- Mg₃MoO₆ [R3]: DFT-r2SCAN fully quasi-harmonic mean linear thermal expansivity at room temperature computed with r2SCAN 10.0 ppm/°C, proportion of the positive part of the thermal expansion coefficient α at room temperature cancelled by phonons with Grüneisen parameter γ < 0, from the r2SCAN functional 0.00 %
- lanthanum(III) tungstate (La₂W₃O₁₂) [C2/c]: DFT-r2SCAN fully quasi-harmonic mean linear thermal expansivity at room temperature computed with r2SCAN 6.5 ppm/°C, proportion of the positive part of the thermal expansion coefficient α at room temperature cancelled by phonons with Grüneisen parameter γ < 0, from the r2SCAN functional 12 %
- scheelite-type zirconium germanate: DFT-r2SCAN fully quasi-harmonic mean linear thermal expansivity at room temperature computed with r2SCAN 4.9 ppm/°C, proportion of the positive part of the thermal expansion coefficient α at room temperature cancelled by phonons with Grüneisen parameter γ < 0, from the r2SCAN functional 0.00 %
- FeSi4P4 [P1]: DFT-r2SCAN fully quasi-harmonic mean linear thermal expansivity at room temperature computed with r2SCAN 5.6 ppm/°C, proportion of the positive part of the thermal expansion coefficient α at room temperature cancelled by phonons with Grüneisen parameter γ < 0, from the r2SCAN functional 0.00 %